(110)-oriented cubic In3SeS3 surface (space group I-43m, No. 217), terminated by half a plane of In2Se2S2, with In3SeS3 beneath by r2SCAN -> change in distance of the outermost In atoms from the slab midplane on relaxation -0.32 angstrom, change in distance of the outermost Se atoms from the slab midplane on relaxation 0.32 angstrom, change in distance of the outermost S atoms from the slab midplane on relaxation 0.25 angstrom
CaSn2O5 (space group P-1), (010) surface, ending in O over O and Ca by r2SCAN -> change in distance of the outermost O atoms from the slab midplane on relaxation -0.15 angstrom
(010)-oriented monoclinic BaCaBO3F surface (space group Cm, No. 8), O-terminated, with CaF beneath by r2SCAN -> change in distance of the outermost O atoms from the slab midplane on relaxation -0.30 angstrom
RhPb (space group P6/mmm), (10-10) surface, ending in half a plane of RhPb over Pb by r2SCAN -> change in distance of the outermost Rh atoms from the slab midplane on relaxation -0.15 angstrom, change in distance of the outermost Pb atoms from the slab midplane on relaxation -0.16 angstrom
(121)-oriented orthorhombic ZnY2S4 surface (space group Pnma, No. 62), terminated by half a plane of S, with S, half a plane of S and S beneath by r2SCAN -> change in distance of the outermost S atoms from the slab midplane on relaxation -0.08 angstrom
(100)-oriented triclinic AuSeO3 surface (space group P-1, No. 2), O-terminated, with Se and O beneath by r2SCAN+rVV10 -> change in distance of the outermost O atoms from the slab midplane on relaxation -0.83 angstrom
(110)-oriented L21 GaNbNi2 surface, GaNbNi2-terminated, with GaNbNi2 beneath by r2SCAN -> change in distance of the outermost Ni atoms from the slab midplane on relaxation -0.15 angstrom, change in distance of the outermost Nb atoms from the slab midplane on relaxation 0.05 angstrom, change in distance of the outermost Ga atoms from the slab midplane on relaxation -0.01 angstrom
PtB (space group R-3m), (01-12) surface, ending in B over Pt by r2SCAN -> change in distance of the outermost B atoms from the slab midplane on relaxation -0.26 angstrom
(101)-oriented orthorhombic Lu2BaO4 surface (space group Pnma, No. 62), Lu-terminated, with BaO beneath by r2SCAN -> change in distance of the outermost Lu atoms from the slab midplane on relaxation -0.03 angstrom
CrNbN (space group P4/nmm), (110) surface, ending in CrNbN over CrNbN by r2SCAN -> change in distance of the outermost Cr atoms from the slab midplane on relaxation -0.09 angstrom, change in distance of the outermost Nb atoms from the slab midplane on relaxation -0.07 angstrom, change in distance of the outermost N atoms from the slab midplane on relaxation 0.22 angstrom
(100)-oriented zircon-type VScO4 surface (space group I41/amd, No. 141), O-terminated, with ScVO2 beneath by r2SCAN -> change in distance of the outermost O atoms from the slab midplane on relaxation -0.07 angstrom
(001)-oriented orthorhombic MgRbPO4 surface (space group Pnma, No. 62), O-terminated, with Rb beneath by r2SCAN -> change in distance of the outermost O atoms from the slab midplane on relaxation -0.51 angstrom
(100)-oriented orthorhombic MnGeO4 surface (space group Cmmm, No. 65), O-terminated, with MnGeO2 beneath by r2SCAN+U -> change in distance of the outermost O atoms from the slab midplane on relaxation 0.03 angstrom
BaZn2Si2 (space group I4/mmm), (101) surface, ending in half a plane of Ba over Zn by r2SCAN -> change in distance of the outermost Ba atoms from the slab midplane on relaxation -0.10 angstrom
TiCoNiIr (space group Pmmm), (111) surface, ending in TiCoNiIr over TiCoNiIr by r2SCAN -> change in distance of the outermost Ir atoms from the slab midplane on relaxation -0.07 angstrom, change in distance of the outermost Co atoms from the slab midplane on relaxation -0.03 angstrom, change in distance of the outermost Ti atoms from the slab midplane on relaxation -0.06 angstrom, change in distance of the outermost Ni atoms from the slab midplane on relaxation -0.05 angstrom
(100)-oriented orthorhombic CrLaO3 surface, terminated by 2 O, with La beneath by r2SCAN+U -> change in distance of the outermost O atoms from the slab midplane on relaxation -0.27 angstrom